Calculated properties

* ordered LiCl₀.₆Br₀.₄ in No. 166: PET-MAD-S 1.6+D3(BJ) (machine-learned potential) formation enthalpy -2.05 eV atom⁻¹
* BN, neutral B-site vacancy (V_B) in a sheet, 32-atom supercell: DFT (r2SCAN) net magnetic moment of the simulation cell (spin only) 3 μ_B, largest local magnetic moment (spin contribution) 0.596 μ_B
* NiRuGe₂(010) surface in No. 26, thickness t = 6.2 Å: DFT (PBEsol) average DOS within approximately ±0.2 eV of the Fermi level 0.598 states/eV per atom
* PbCaB₄C₄ in No. 97: DFT (PBEsol) B0 131 GPa
* Ga2In2AsPSb2 in Pm: PET-OMat-S+D3(BJ) (machine-learned potential) volume 27.9 Å³ per atom
* Al₃CoRhRu(010) surface in No. 38, thickness t = 6.2 Å: MACE-MPA-0 (machine-learned potential) surface energy 2.17 J m⁻²
* α-GeTe(11-20) surface, thickness t = 8.4 Å: PW91 VBM depth below vacuum 4.83 eV
* K4ZnAsP in R3m, Al substituting for Zn, 1 in 4: SevenNet-l3i5 (machine-learned potential) substitution energy 0.31 eV
* MnCo3 in Pm-3m, (111) surface, 7.9 Å film: DFT (PBEsol) (remark: doubtful) average nearest-neighbor distance ⟨dNN⟩ 2.338 Å, extent of the slab's atomic coordinates along the surface normal 5.854 Å, minimum atomic pair distance r_min 2.292 Å
* ordered GeS₀.₂Te₀.₈(010) surface in No. 8, thickness t = 8.1 Å: hybrid DFT (HSE06) calculated band gap 0.99 eV
* MnP-type NiSi(001) surface in No. 62, thickness t = 8.3 Å: PET-OMat-S (machine-learned potential) surface energy 1.81 J m⁻²
* ordered Hf₀.₅Zr₀.₅Se₂ in No. 164, Sb dopant on a Se site (Sb_Se) (next to 3 Hf), on 1 of 16 sublattice sites: PBE0 calculated gap between the highest occupied and lowest unoccupied levels 0.000 eV
* NbAsP in C2/m, (100) surface, 12.1 Å film: DFT (LDA) work function φ 4.75 eV
* ordered Ga₀.₅Al₀.₅BN₂ in No. 156, neutral N-site vacancy (V_N) (next to 4 B), 32-atom supercell: DFT (PBEsol) calculated widest band gap in the vicinity of the Fermi level 0.774 eV, calculated gap between the highest occupied and lowest unoccupied levels 0.000 eV
* PdTa₂Se₆ in No. 12, two-dimensional crystal, number of layers: 1: rev-vdW-DF2 average DOS within approximately ±0.2 eV of the Fermi level 0.150 states/eV per atom
* NbTaHfC₃(110) surface in No. 107, thickness t = 4.5 Å: DFT (PBE) average nearest-neighbor distance ⟨dNN⟩ 2.184 Å, extent of the slab's atomic coordinates along the surface normal 2.338 Å, minimum atomic pair distance r_min 2.140 Å